DFT results

With r²SCAN, we obtain for V-doped ZnO (P63mc, 1.39% of Zn sites substituted, 5.9×10²⁰ cm⁻³) (neutral dopants in a periodic supercell, undoped r2SCAN lattice parameters, without SOC) (remark: not checked against measurements) a mean energy of the second-lowest majority-spin V d level in the conduction band relative to the VBM of 3.60 eV, a lower band edge of the next-to-lowest majority-spin V d level inside the conduction band, above EV of 3.51 eV, an upper edge of the second-lowest majority-spin vanadium d level in the conduction band above the valence-band maximum of 3.90 eV, a vanadium (V) d level filling, second-lowest majority-spin level in the conduction band of 0.0 % and a second-lowest majority-spin V d conduction-band level weight on V of 66 %.